DFT results

Within r²SCAN+rVV10, a single Mo adatom on the Mo/Cu(100) surface alloy with 25% Mo in the top layer (remark: not checked against measurements; the added element's arrangement is assumed) is found to have an activation energy for adatom hopping along the easiest direction of 1.097 eV and an energy barrier for the exchange mechanism with a surface atom of 0.325 eV.